Simulation summary

According to PET-MAD-S 1.6 (machine-learned potential), K<sub>2</sub>CdSiTe<sub>4</sub> (I-42m, no. 121) (ordered I-42m structure with 33% unlike-atom pairs) has an energy relative to the I-42m ordering with 100% unlike pairs of 75.28 meV per atom.